Calculated properties

According to r²SCAN+rVV10, butanal adsorbed on Si(100)-(2×1), with one H on each dimer atom (coverage 0.85 per nm², reacted: C4H9O (with H from the surface, on Si)) (remark: not checked against measurements; other products may be lower) has a reactive adsorption energy from the gas (negative if exothermic) of -1.90 eV.